{"compound": "Ca3Mn2Cu2P4", "space_group": "P-3m1", "method": "r²SCAN", "formation energy [eV/atom]": -0.99}
{"compound": "CoIr₂Pd", "space_group": "R-3m, no. 166", "method": "r²SCAN", "formation energy [eV/atom]": 0.06}